Simulation summary

wurtzite GaN (P63mc), Mn on Ga's site next to interstitial N, charge 0, spin 5/2, about C1 symmetry, nucleus: N with 1 N at 1.30 Å, 2 Ga at 1.96 to 1.98 Å and 1 Mn at 2.01 Å, part of the defect, 2.01 Å from the atom with the most spin | PBEsol on HSE06 geometries (remark: a state with opposed spins is lower; not HSE06's ground state) | ¹⁴N isotropic hyperfine coupling constant: 1.11 MHz | ¹⁴N anisotropic hyperfine constant b (A∥ = a + 2b): 2.48 MHz | ¹⁴N nuclear quadrupole coupling constant: -1.86 MHz | Voronoi atomic spin population ρ: 0.191 electrons
V on W's site in amorphous Ta40W35Si25, mean over sites | RPBE on r²SCAN geometries (remark: not checked against measurements; a learned potential made the glass; only 2 sites gave a value; sites were chosen for an easy hop of the host's atom) | vacancy binding energy, Eb, with a neighbouring W vacancy (positive if attractive): 0.04 eV
orthorhombic (Pca2_1) Hf₀.₅Zr₀.₅O₂(001) ferroelectric capacitor with Mo(110) electrodes at zero bias, 8 cation planes thick, ordered alloy, bcc Mo strained to fit the film, abrupt single-domain model, polarization counted from cubic fluorite, with Zn in place of all the outermost cations and 1 O removed for each outermost cation at its top interface, polarized toward the top interface, at the interface that the polarization points away from | r²SCAN+rVV10 (remark: not checked against measurements; the film became distorted at an interface) | areal density of Hf(film)–Mo(electrode) contacts: 12.6 per nm² | closest Hf(film)···Mo(electrode) contact: 2.94 angstrom | average contact length d_avg from hafnium in the film to molybdenum in the electrode: 3.41 angstrom
SiH₃Cl* on Co/Si-terminated CoSi(100) bearing 3.2 pre-adsorbed N,N′-dimethylacetamidinate (Me-amd) ligands per nm², 1.56 nm² cell, Me-amd: N,N'-dimethylacetamidinate | RPBE//rev-vdW-DF2 (remark: the same calculation in rev-vdW-DF2 missed its lab check on clean surfaces; the surface itself rearranges; the layer rearranges into a higher form than its reference, and a lower one may exist; it may split as it lands; the layer has a lower arrangement that the search missed; the clean surface's cell may differ in width) | change in adsorption energy relative to the clean surface (positive = weaker binding): 1.55 eV